Within r²SCAN, strontium palladium copper antimonide (Sr2PdCu4Sb3) [P-4m2] is found to have a mean interband ε2 from 800 to 2500 nm of 16.
HfZr5In2 intermetallic [Pbam] was studied in r²SCAN, where its mean interband ε2 from 800 to 2500 nm equals 50.
VW14Mo intermetallic [Cmmm] was studied in r²SCAN, where its mean interband ε2 from 800 to 2500 nm equals 24.
Within r²SCAN, NbCuGaAl intermetallic [Pmmm] is found to have a mean interband ε2 from 800 to 2500 nm of 13.